Relaxed structures from a DFT study of Na on Cd's site at the Cd core of the Frank partial of interstitial type in CdTe (F-43m)

They can include metastable forms and reference structures, such as a clean host or a free molecule. Learned potentials proposed many of the starting structures, and made any amorphous part.

The defect in the dipole's cell (Cd311NaTe312, net moment 1 μB), relaxed in r2SCAN:
624
Lattice="24.1519 -24.6526 0.0031 23.9229 24.6526 -0.1369 0 0 18.5481" pbc="T T T"
Cd 41.681 2.244 -0.064
Te 25.318 3.313 -0.053
Te 33.572 3.643 -0.1
Cd 28.05 4.228 -0.061
Te 19.872 7.136 -0.06
Te 28.05 7.092 -0.089
Cd 22.598 8.008 -0.074
Te 22.682 10.862 -0.09
Cd 25.376 11.793 -0.106
Cd 17.419 12.183 -0.071
Te 17.393 15.014 -0.092
Te 27.927 -15.616 -0.032
Cd 30.617 -14.769 -0.026
Te 14.694 -12.478 -0.002
Te 30.629 -11.953 -0.03
Cd 33.399 -11.36 -0.028
Cd 25.299 -10.862 -0.035
Te 33.358 -8.51 -0.03
Te 17.364 -8.398 -0.017
Cd 12.059 -8.159 0.012
Te 25.329 -8.025 -0.036
Cd 36.141 -8 -0.018
Cd 19.943 -7.16 -0.03
Cd 28.032 -7.134 -0.034
Te 12.228 -5.331 0.042
Cd 6.768 -5.099 0.006
Te 36.092 -5.129 0.019
Te 19.967 -4.3 -0.028
Te 28.079 -4.294 -0.034
Cd 30.804 -3.413 -0.026
Cd 22.643 -3.307 -0.034
Te 6.717 -2.28 -0.009
Te 30.793 -0.581 -0.032
Te 22.61 -0.451 -0.038
Cd 17.059 0.312 -0.033
Cd 25.332 0.458 -0.03
Te 17.023 3.325 0.02
Cd 19.753 4.251 -0.035
Te 11.861 8.553 0.023
Cd 14.7 8.767 -0.029
Te 14.641 11.636 -0.046
Na 33.563 0.595 0.058
Cd 11.828 5.795 0.294
Cd 37.75 1.999 0.874
Te 8.075 1.557 2.004
Te 43.122 -2.35 2.132
Cd 40.498 -1.4 2.098
Cd 13.674 -1.025 2.086
Cd 45.538 2.403 2.146
Te 37.383 4.489 2.126
Cd 39.929 5.76 2.124
Te 40.247 -5.824 2.22
Cd 42.996 -5.161 2.188
Te 16.009 -4.676 2.231
Cd 8.062 -1.241 2.221
Cd 29.459 0.407 2.245
Te 40.25 1.382 2.183
Cd 5.371 2.394 2.172
Te 12.867 4.109 2.235
Cd 32.124 4.39 2.204
Te 23.967 7.078 2.246
Te 32.075 7.282 2.232
Cd 26.675 8.017 2.228
Cd 34.54 8.743 2.194
Te 26.733 10.87 2.213
Te 18.649 11.073 2.249
Te 34.679 11.584 2.195
Cd 21.38 11.857 2.232
Cd 29.393 11.912 2.2
Te 21.419 14.695 2.214
Te 29.457 14.766 2.187
Cd 24.109 15.599 2.199
Cd 16.094 16.012 2.233
Cd 32.047 15.966 2.177
Te 24.115 18.433 2.181
Cd 26.765 19.418 2.178
Cd 24.144 23.226 2.16
Te 24.235 -23.258 2.273
Te 21.401 -19.439 2.288
Cd 24.023 -18.416 2.286
Te 16.013 -16.074 2.294
Te 31.925 -15.755 2.28
Te 23.968 -15.592 2.285
Cd 18.608 -14.91 2.294
Cd 26.625 -14.626 2.281
Te 34.691 -12.363 2.313
Te 18.659 -12.074 2.295
Te 26.643 -11.798 2.285
Cd 13.293 -11.737 2.33
Cd 21.268 -10.929 2.287
Cd 29.345 -10.922 2.286
Te 37.439 -9.077 2.296
Te 21.312 -8.082 2.286
Te 29.385 -8.088 2.283
Cd 15.949 -7.533 2.273
Cd 32.137 -7.334 2.279
Cd 23.981 -7.083 2.285
Te 8.228 -5.854 2.298
Te 32.194 -4.468 2.271
Te 24.027 -4.235 2.281
Cd 18.566 -3.396 2.293
Cd 26.735 -3.315 2.28
Te 2.856 -2.4 2.316
Te 18.508 -0.51 2.292
Te 26.725 -0.463 2.293
Cd 21.212 0.472 2.28
Te 21.172 3.335 2.283
Te 29.458 3.296 2.253
Cd 23.915 4.223 2.267
Cd 15.655 4.588 2.262
Te 5.049 5.206 2.264
Cd 7.696 6.091 2.272
Te 15.844 7.506 2.278
Cd 18.599 8.214 2.26
Cd 13.348 12.715 2.279
Te 13.431 -8.898 2.355
Cd 10.804 -4.595 2.354
Cd 34.994 -3.829 2.365
Te 10.877 -1.756 2.447
Te 35.201 -0.917 2.37
Cd 10.54 9.467 2.374
Cd 37.078 -0.068 4.385
Te 44.271 1.392 4.435
Te 41.384 5.099 4.448
Cd 11.783 5.468 4.444
Te 39.129 -2.078 4.45
Cd 44.393 -1.415 4.459
Te 4.016 1.444 4.481
Cd 41.62 2.311 4.488
Cd 8.968 2.362 4.534
Te 33.544 3.335 4.521
Cd 35.893 5.001 4.505
Te 35.982 7.88 4.452
Cd 38.494 9.267 4.478
Te 22.687 10.863 4.549
Te 30.753 11.023 4.529
Cd 25.381 11.798 4.532
Cd 33.287 12.359 4.519
Te 25.434 14.643 4.516
Cd 20.122 15.694 4.53
Cd 28.093 15.65 4.507
Te 20.136 18.515 4.505
Te 28.112 18.49 4.488
Cd 22.815 19.414 4.497
Te 22.869 22.244 4.468
Cd 25.521 -22.237 4.553
Te 25.305 -19.413 4.598
Cd 20.08 -18.517 4.607
Cd 27.941 -18.44 4.589
Te 20.013 -15.705 4.614
Te 27.925 -15.621 4.594
Cd 30.611 -14.766 4.58
Cd 22.641 -14.648 4.606
Te 14.704 -12.542 4.625
Te 30.632 -11.948 4.601
Te 22.641 -11.817 4.608
Cd 33.392 -11.315 4.625
Cd 17.254 -11.236 4.602
Cd 25.311 -10.842 4.604
Te 33.363 -8.475 4.604
Te 17.346 -8.387 4.589
Te 25.353 -8.003 4.602
Cd 36.15 -7.977 4.618
Cd 19.937 -7.177 4.605
Cd 28.057 -7.096 4.599
Cd 6.804 -5.074 4.599
Cd 38.94 -4.861 4.556
Te 19.979 -4.316 4.593
Te 28.126 -4.247 4.596
Cd 14.694 -3.931 4.623
Cd 30.877 -3.426 4.587
Cd 22.652 -3.307 4.597
Te 6.841 -2.243 4.566
Cd 4.158 -1.374 4.607
Te 22.629 -0.45 4.593
Te 30.914 -0.536 4.576
Cd 17.108 0.411 4.617
Cd 33.641 0.389 4.603
Cd 25.349 0.461 4.612
Te 25.325 3.315 4.587
Te 16.976 3.366 4.581
Cd 28.055 4.227 4.56
Cd 19.734 4.253 4.591
Te 8.975 5.167 4.597
Te 19.869 7.137 4.581
Te 28.042 7.09 4.552
Cd 22.597 8.009 4.564
Cd 30.697 8.154 4.555
Te 11.843 8.312 4.628
Cd 14.651 8.732 4.582
Te 14.604 11.597 4.602
Cd 17.385 12.151 4.565
Te 17.379 14.984 4.553
Te 9.501 -9.457 4.65
Cd 12.032 -8.107 4.673
Te 12.139 -5.272 4.745
Te 36.118 -5.105 4.667
Te 14.587 -1.072 4.675
Te 11.711 1.763 4.934
Cd 11.555 -1.098 5.075
Cd 37.728 1.932 6.04
Cd 40.57 -1.365 6.748
Cd 45.538 2.381 6.743
Cd 43.006 -5.163 6.834
Te 43.169 -2.36 6.8
Te 7.676 1.399 6.801
Te 37.408 4.583 6.846
Cd 39.988 5.786 6.788
Te 32.109 7.18 6.837
Cd 34.574 8.661 6.769
Te 34.697 11.513 6.807
Cd 29.386 11.912 6.849
Te 21.416 14.698 6.848
Te 29.447 14.763 6.832
Cd 24.107 15.603 6.83
Cd 32.029 15.979 6.834
Te 24.123 18.437 6.811
Cd 26.776 19.429 6.8
Cd 24.146 23.248 6.772
Te 24.269 -23.233 6.882
Te 21.39 -19.455 6.922
Te 29.209 -19.395 6.92
Cd 24.009 -18.428 6.911
Te 16.014 -16.051 6.941
Te 31.911 -15.707 6.913
Te 23.969 -15.602 6.921
Cd 18.607 -14.88 6.925
Cd 26.629 -14.646 6.918
Te 34.695 -12.395 6.924
Te 18.652 -12.047 6.926
Cd 13.297 -11.776 6.939
Te 26.633 -11.816 6.922
Cd 29.333 -10.95 6.921
Cd 21.269 -10.917 6.926
Te 37.431 -9.057 6.942
Te 21.318 -8.07 6.924
Te 29.356 -8.115 6.92
Cd 15.976 -7.605 6.936
Cd 32.103 -7.383 6.925
Cd 23.991 -7.07 6.92
Te 40.261 -5.834 6.865
Te 16.095 -4.753 6.922
Te 32.119 -4.523 6.927
Te 24.04 -4.22 6.917
Cd 18.61 -3.384 6.91
Cd 26.753 -3.306 6.916
Te 2.866 -2.385 6.905
Te 18.549 -0.505 6.912
Te 26.79 -0.453 6.916
Cd 29.539 0.429 6.913
Cd 21.237 0.478 6.906
Te 40.451 1.423 6.85
Cd 5.073 2.449 6.881
Te 21.163 3.34 6.909
Te 29.455 3.296 6.886
Cd 23.905 4.228 6.897
Cd 32.153 4.271 6.864
Cd 7.718 6.155 6.905
Te 23.965 7.08 6.884
Te 15.819 7.488 6.913
Cd 26.671 8.016 6.87
Cd 18.591 8.213 6.898
Cd 10.544 9.414 6.916
Te 26.729 10.868 6.854
Te 18.64 11.07 6.888
Cd 21.373 11.858 6.863
Cd 13.34 12.734 6.923
Cd 16.09 16.004 6.874
Te 13.444 -8.939 6.962
Te 8.167 -5.844 6.953
Cd 34.908 -3.917 6.998
Cd 8.084 -1.413 6.951
Te 34.755 -0.982 7.004
Cd 15.913 4.538 6.971
Cd 10.698 -4.521 7.082
Te 12.984 4.719 7.099
Te 10.759 -1.75 7.594
Te 12.016 2.137 7.642
Cd 37.026 -0.013 8.442
Te 14.539 -0.914 8.809
Cd 9.221 2.523 8.804
Te 39.006 -2.053 8.99
Cd 44.431 -1.415 9.127
Te 44.348 1.393 9.096
Te 41.405 5.09 9.117
Te 35.955 7.937 9.116
Cd 38.486 9.289 9.12
Te 30.768 10.985 9.15
Cd 33.313 12.305 9.134
Cd 28.07 15.647 9.143
Te 28.074 18.483 9.132
Cd 22.835 19.421 9.131
Te 22.906 22.249 9.104
Cd 25.441 -22.224 9.242
Te 25.288 -19.4 9.237
Cd 20.091 -18.507 9.246
Cd 27.925 -18.429 9.239
Te 20.01 -15.698 9.243
Te 27.932 -15.611 9.242
Cd 30.621 -14.758 9.248
Cd 22.642 -14.651 9.239
Te 30.637 -11.941 9.244
Te 22.642 -11.82 9.242
Cd 33.407 -11.343 9.246
Cd 25.311 -10.843 9.24
Te 33.365 -8.49 9.242
Te 25.351 -8.004 9.239
Cd 19.941 -7.163 9.243
Cd 28.056 -7.102 9.242
Cd 38.909 -4.845 9.155
Te 19.974 -4.301 9.244
Te 28.117 -4.253 9.241
Cd 14.669 -3.758 9.15
Cd 22.651 -3.305 9.236
Te 22.631 -0.447 9.228
Cd 17.055 0.309 9.237
Cd 25.358 0.459 9.222
Te 3.925 1.434 9.226
Cd 41.709 2.298 9.2
Te 25.318 3.313 9.214
Te 33.559 3.316 9.192
Cd 28.045 4.227 9.203
Cd 19.749 4.251 9.237
Cd 35.848 5.088 9.183
Te 9.059 5.262 9.213
Te 19.866 7.135 9.215
Te 28.055 7.087 9.181
Cd 22.589 8.01 9.198
Cd 30.733 8.108 9.157
Cd 14.701 8.766 9.245
Te 22.675 10.863 9.184
Te 14.645 11.635 9.228
Cd 25.367 11.795 9.167
Cd 17.421 12.188 9.212
Te 25.416 14.639 9.153
Te 17.395 15.018 9.201
Cd 20.141 15.71 9.169
Te 20.152 18.529 9.153
Te 14.687 -12.523 9.272
Cd 17.253 -11.257 9.255
Te 9.517 -9.501 9.268
Te 17.365 -8.41 9.257
Cd 12.059 -8.172 9.29
Cd 36.138 -7.935 9.261
Te 12.229 -5.342 9.316
Cd 6.762 -5.093 9.281
Te 36.082 -5.055 9.334
Cd 30.858 -3.419 9.251
Te 6.713 -2.275 9.267
Cd 4.051 -1.384 9.257
Te 30.877 -0.534 9.283
Te 17.02 3.323 9.293
Te 11.861 8.555 9.297
Cd 33.615 0.337 9.371
Cd 11.828 5.798 9.568
Cd 37.715 1.955 10.119
Cd 40.462 -1.318 11.262
Te 8.074 1.56 11.278
Te 43.07 -2.332 11.41
Cd 13.674 -1.027 11.356
Te 40.264 1.439 11.428
Cd 5.37 2.397 11.447
Cd 45.525 2.402 11.435
Te 37.386 4.429 11.447
Cd 39.909 5.755 11.404
Cd 32.043 15.968 11.44
Cd 24.136 23.23 11.441
Cd 15.948 -7.543 11.545
Te 40.227 -5.776 11.499
Cd 42.983 -5.146 11.458
Te 16.01 -4.684 11.502
Cd 8.063 -1.237 11.494
Cd 21.209 0.47 11.538
Te 29.439 3.301 11.529
Te 12.866 4.111 11.508
Cd 23.91 4.223 11.535
Cd 32.14 4.283 11.498
Cd 15.655 4.587 11.536
Te 5.052 5.21 11.537
Cd 7.699 6.096 11.545
Te 23.962 7.077 11.514
Te 32.105 7.189 11.48
Cd 26.667 8.015 11.493
Cd 18.598 8.214 11.537
Cd 34.576 8.665 11.468
Te 26.729 10.868 11.48
Te 18.65 11.073 11.528
Te 34.697 11.516 11.463
Cd 21.38 11.859 11.508
Cd 29.387 11.913 11.451
Cd 13.352 12.723 11.545
Te 21.419 14.696 11.488
Te 29.454 14.765 11.451
Cd 24.107 15.602 11.476
Cd 16.093 16.055 11.512
Te 24.113 18.436 11.458
Cd 26.762 19.423 11.454
Te 24.226 -23.254 11.556
Te 21.398 -19.438 11.568
Cd 24.021 -18.413 11.562
Te 15.995 -16.078 11.573
Te 31.929 -15.75 11.553
Te 23.972 -15.588 11.56
Cd 18.594 -14.914 11.564
Cd 26.628 -14.62 11.555
Te 34.695 -12.354 11.587
Te 18.653 -12.077 11.569
Cd 13.296 -11.764 11.604
Te 26.65 -11.791 11.558
Cd 21.263 -10.93 11.559
Cd 29.351 -10.908 11.559
Te 37.444 -9.067 11.55
Te 13.434 -8.922 11.627
Te 21.313 -8.083 11.559
Te 29.397 -8.072 11.559
Cd 32.153 -7.321 11.557
Cd 23.983 -7.083 11.557
Te 8.227 -5.854 11.567
Cd 10.803 -4.595 11.624
Te 32.199 -4.445 11.566
Te 24.031 -4.234 11.553
Cd 34.956 -3.634 11.63
Cd 18.565 -3.4 11.563
Cd 26.74 -3.319 11.56
Te 2.849 -2.395 11.594
Te 18.506 -0.513 11.56
Te 26.734 -0.465 11.553
Cd 29.454 0.435 11.575
Te 21.169 3.332 11.552
Te 15.845 7.505 11.552
Cd 10.543 9.475 11.648
Te 10.877 -1.756 11.718
Te 35.132 -0.703 11.703
Te 39.116 -1.995 13.689
Cd 44.363 -1.405 13.726
Te 44.243 1.401 13.727
Cd 41.592 2.336 13.724
Te 41.368 5.116 13.736
Cd 11.785 5.471 13.718
Te 22.842 22.251 13.742
Cd 25.521 -22.234 13.829
Cd 38.907 -4.802 13.833
Te 6.843 -2.241 13.838
Cd 33.475 0.362 13.788
Te 4.016 1.446 13.756
Cd 8.972 2.364 13.806
Cd 35.872 4.924 13.797
Te 28.038 7.093 13.812
Te 35.99 7.82 13.756
Cd 22.599 8.006 13.84
Cd 30.693 8.156 13.763
Cd 38.488 9.245 13.769
Te 22.689 10.86 13.822
Te 30.752 11.024 13.772
Cd 25.382 11.795 13.803
Cd 17.384 12.162 13.838
Cd 33.287 12.356 13.755
Te 25.436 14.641 13.788
Te 17.377 14.998 13.822
Cd 28.094 15.649 13.775
Cd 20.123 15.697 13.802
Te 20.132 18.519 13.769
Te 28.114 18.49 13.759
Cd 22.812 19.419 13.771
Te 25.308 -19.411 13.871
Cd 20.073 -18.516 13.882
Cd 27.944 -18.437 13.862
Te 20.005 -15.706 13.883
Te 27.927 -15.618 13.866
Cd 30.613 -14.763 13.852
Cd 22.636 -14.652 13.877
Te 14.703 -12.56 13.906
Te 30.635 -11.945 13.872
Te 22.636 -11.821 13.879
Cd 33.395 -11.311 13.9
Cd 17.249 -11.245 13.879
Cd 25.307 -10.849 13.877
Te 9.502 -9.46 13.907
Te 33.366 -8.47 13.882
Te 17.342 -8.395 13.863
Cd 12.032 -8.109 13.936
Te 25.345 -8.011 13.876
Cd 36.153 -7.974 13.862
Cd 19.932 -7.183 13.877
Cd 28.049 -7.109 13.877
Cd 6.805 -5.073 13.868
Te 36.102 -5.096 13.853
Te 19.972 -4.321 13.864
Te 28.104 -4.262 13.882
Cd 14.695 -3.932 13.892
Cd 30.853 -3.45 13.887
Cd 22.645 -3.313 13.867
Cd 4.161 -1.372 13.881
Te 14.589 -1.074 13.944
Te 30.801 -0.56 13.912
Te 22.61 -0.457 13.854
Cd 17.11 0.41 13.887
Cd 25.322 0.462 13.861
Te 25.314 3.314 13.855
Te 33.496 3.319 13.852
Te 16.977 3.365 13.854
Cd 28.041 4.231 13.853
Cd 19.735 4.25 13.864
Te 8.977 5.169 13.87
Te 19.871 7.134 13.855
Te 11.845 8.316 13.901
Cd 14.653 8.734 13.855
Te 14.607 11.599 13.869
Te 12.139 -5.274 14.013
Te 11.715 1.765 14.206
Cd 11.557 -1.096 14.344
Cd 36.954 -0.302 14.31
Cd 40.547 -1.412 16.047
Cd 45.537 2.383 16.023
Cd 34.556 8.705 16.018
Cd 24.146 23.246 16.035
Te 40.247 -5.808 16.123
Cd 43.006 -5.18 16.104
Te 43.153 -2.372 16.074
Te 7.68 1.398 16.072
Te 40.451 1.379 16.1
Te 37.376 4.509 16.147
Cd 39.949 5.735 16.085
Te 32.071 7.28 16.084
Cd 26.677 8.016 16.14
Te 26.733 10.869 16.124
Te 34.685 11.552 16.063
Cd 21.377 11.856 16.137
Cd 29.391 11.91 16.102
Te 21.419 14.696 16.118
Te 29.451 14.762 16.097
Cd 24.111 15.6 16.103
Cd 16.086 16.023 16.138
Cd 32.031 15.981 16.091
Te 24.125 18.436 16.079
Cd 26.78 19.425 16.073
Te 24.266 -23.234 16.156
Te 21.391 -19.456 16.192
Te 29.211 -19.395 16.193
Cd 24.011 -18.429 16.183
Te 16.009 -16.09 16.226
Te 31.912 -15.707 16.185
Te 23.965 -15.605 16.192
Cd 18.594 -14.9 16.198
Cd 26.626 -14.651 16.191
Te 34.696 -12.397 16.197
Te 18.646 -12.063 16.201
Cd 13.294 -11.762 16.207
Te 26.629 -11.822 16.194
Cd 29.331 -10.96 16.194
Cd 21.261 -10.93 16.199
Te 37.431 -9.062 16.191
Te 13.441 -8.927 16.231
Te 21.306 -8.082 16.198
Te 29.352 -8.126 16.195
Cd 15.976 -7.601 16.207
Cd 32.099 -7.387 16.207
Cd 23.977 -7.082 16.193
Te 8.169 -5.842 16.221
Te 16.092 -4.749 16.194
Te 32.118 -4.531 16.216
Te 24.015 -4.235 16.191
Cd 34.928 -4 16.209
Cd 18.608 -3.384 16.183
Cd 26.727 -3.318 16.202
Te 2.865 -2.388 16.174
Cd 8.087 -1.414 16.224
Te 34.881 -1.095 16.175
Te 18.546 -0.505 16.185
Te 26.697 -0.466 16.183
Cd 21.234 0.477 16.179
Cd 5.079 2.45 16.152
Te 21.164 3.338 16.183
Te 29.439 3.299 16.165
Cd 23.906 4.224 16.176
Cd 32.103 4.393 16.159
Cd 15.915 4.538 16.245
Cd 7.72 6.154 16.178
Te 23.971 7.077 16.157
Te 15.821 7.49 16.187
Cd 18.594 8.212 16.171
Cd 10.545 9.413 16.19
Te 18.643 11.07 16.155
Cd 13.343 12.729 16.189
Cd 29.423 0.417 16.265
Cd 10.701 -4.519 16.35
Cd 37.652 1.724 16.417
Te 12.986 4.72 16.373
Te 10.763 -1.748 16.864
Te 12.018 2.137 16.914
Te 14.542 -0.908 18.088
Cd 9.222 2.521 18.078
Te 39.036 -2.087 18.335
Cd 36.77 -0.365 18.313
Cd 14.67 -3.752 18.425
Cd 44.444 -1.42 18.385
Te 44.335 1.386 18.368
Te 41.406 5.043 18.39
Cd 35.848 5.303 18.43
Te 35.957 8.1 18.39
Cd 30.712 8.15 18.433
Cd 38.524 9.347 18.398
Te 30.76 11.021 18.424
Cd 33.305 12.334 18.397
Te 25.422 14.637 18.426
Cd 28.08 15.638 18.417
Cd 20.142 15.701 18.441
Te 20.154 18.52 18.421
Te 28.079 18.476 18.404
Cd 22.837 19.414 18.401
Te 22.916 22.243 18.369
Cd 25.451 -22.226 18.509
Te 25.288 -19.404 18.508
Cd 20.083 -18.524 18.515
Cd 27.925 -18.433 18.512
Te 20.002 -15.714 18.515
Cd 22.633 -14.665 18.512
Te 22.631 -11.834 18.515
Cd 17.267 -11.24 18.529
Te 9.512 -9.475 18.538
Cd 38.906 -4.89 18.451
Cd 4.056 -1.389 18.525
Te 3.932 1.43 18.496
Te 9.059 5.261 18.488
